Simulation summary

compound & symmetry & case & functional & result \\
\hline
rock-salt titanium carbide & - & -0.8% equibiaxial strain in (001) & GFN1-xTB (tight binding) & E(ε) − E(0) 1.970 meV/atom; average in-plane stress (σ$_{xx}$ + σ$_{yy}$)/2 (tensile > 0) -4.171 GPa \\
B$_2$NP & Cm & ε_[010] = -0.75%, uniaxial & PBE+D3(BJ) & polycrystalline shear modulus in the Voigt-Reuss-Hill approximation 108.5 GPa; Hill Young's modulus E$_H$ 274.6 GPa; E(ε) − E(0) 0.889 meV/atom; axial stress under uniaxial loading (tensile positive) -3.682 GPa; VRH Poisson's ratio 0.265 \\